DFT results

GaAlI4 (Pnna) by r2SCAN -> electron effective mass m* 1.02 m_e